First-principles data

Calculations on RbLaZr2O6 (space group Amm2, #38) with PBE (remark: doubtful) yield a conduction-band effective mass of 0.79 m₀.
With PW91, we obtain for tetragonal barium peroxide a conduction-band effective mass of 0.58 m₀.
Calculations on HgZnSiS4 (space group I-4, #82) with PBE+D3(BJ)+U yield a conduction-band effective mass of 0.26 m₀.
With r2SCAN, we obtain for B1 sodium chloride a conduction-band effective mass of 0.40 m₀.
With PBEsol+D3(BJ), we obtain for Al2LaSbO6 (space group P4/mmm, #123) ((2+2) SL) a conduction-band effective mass of 0.52 m₀.
Calculations on MnFeS2O8 (space group C2/m, #12) ((1+1) SL) with PBE+U (remark: doubtful) yield a conduction-band effective mass of 7.18 m₀.
With RPBE, we obtain for GaBiSb2Se6 (space group P1, #1) ((1+1) SL) a conduction-band effective mass of 0.55 m₀.
Calculations on Al2AsP (space group P3m1) (4 + 4 superlattice) with PBE yield a conduction-band effective mass of 0.38 m₀.
With GLLB-SC, we obtain for AlGaPAs (space group P-4m2) (2 + 2 superlattice) a conduction-band effective mass of 0.31 m₀.
With PBE, we obtain for LiScSeS (space group P3m1) (4 + 4 superlattice) (remark: doubtful: differences from other cells or methods may come from unequal k-meshes, smearings or other settings) a conduction-band effective mass of 1.18 m₀.
With PBEsol, we obtain for Sr2SeSO6 (space group P-1, #2) ((2+2) SL) (remark: doubtful) a conduction-band effective mass of 1.70 m₀.
Calculations on BaSrTiSnO6 (space group P4/mmm, #123) ((2+2) SL) with PBEsol yield a conduction-band effective mass of 0.64 m₀.
Calculations on ordered Ba0.5Sr0.5TiO3 (space group P4/mmm, #123) ((2+2) SL) with PBEsol yield a conduction-band effective mass of 0.56 m₀.
Calculations on Cs2Na2TeS (space group P21/m) (2 + 2 superlattice) with PBE yield a conduction-band effective mass of 0.25 m₀.
With PBEsol, we obtain for ZrSnGeSiO8 (space group Pm, #6) ((2+2) SL) a conduction-band effective mass of 0.35 m₀.
With r2SCAN, we obtain for Mg6SSe5 (space group Cm) a conduction-band effective mass of 0.23 m₀.
With PBE, we obtain for Cs2Ca2Br3Cl3 (space group P-3m1) (2 + 2 superlattice) a conduction-band effective mass of 0.52 m₀.
With r²SCAN+D4, we obtain for ordered InMg0.5Zn0.5SiN3 (space group P1, #1) ((2+2) SL) a conduction-band effective mass of 0.27 m₀.
Calculations on ordered Cd0.5Hg0.5S (space group Pmc21, #26) ((1+1) SL) with PBEsol yield a conduction-band effective mass of 0.04 m₀.
Calculations on Li2SrTaNbO7 (space group P4/mmm) (2 + 2 superlattice) with LDA yield a conduction-band effective mass of 0.39 m₀.
Calculations on ordered SnTe0.5S1.5 (space group C2, #5) with PBEsol yield a conduction-band effective mass of 0.24 m₀.
With PBEsol, we obtain for ordered K0.5Li0.5TaO3 (space group R3, #146) (remark: doubtful: the result may have an error that comes from the set-up or the analysis) a conduction-band effective mass of 0.72 m₀.
With optB86b-vdW, we obtain for ordered W0.5Mo0.5SeS (space group P-6m2, #187) ((2+2) SL) a conduction-band effective mass of 0.64 m₀.
Calculations on YTaO4 (space group I-4m2) with PBEsol (remark: doubtful) yield a conduction-band effective mass of 0.49 m₀.